Computed values

* monoclinic MoReSe4 in Cm, no. 8: optB88-vdW density of states within about 0.2 eV of the Fermi level 0.497 states/eV per atom
* monoclinic ordered CdS0.75Se0.25 in Cm, no. 8: r2SCAN+D3(BJ) calculated smallest direct gap 1.303 eV